Calculated properties

GGA-PBEsol run on CoPdPt6Si2Ge2 (P1), 2 + 2 superlattice finished: enthalpy of formation = -0.49 eV atom⁻¹